Simulation summary

Compound & System & Method & Remark & C 1s BE (vs. E_vac of the adsorbate-free surface, one-point calibration to experiment) [eV] \\
\hline
amorphous SiO2 bearing 4.1 silicon-bound CH3 groups per square nanometer & surface C atom (bonded to 3 H, and to C of the adsorbate; 0.1 Å above the adsorbate-free surface's top heavy atom) beside reacted hexafluoroacetylacetone (enol) (turned into C6H5F6O2 (with CH3 from the slab, on Si)), at a coverage of 0.69/nm² & r2SCAN ΔSCF on r2SCAN+rVV10 geometries & its lab check passed, but had no case like this; one small patch, and a learned potential made the glass; other products may be lower & 290.09 \\